First-principles data

compound	space group	theory	result
RbAlAsH	P3m1, trigonal	WC	energy of formation -0.45 eV per atom
Al3Co4Si4	I-43m, cubic	DFT-PBEsol	lowest optical phonon at the zone centre (negative if imaginary) -108.0 cm⁻¹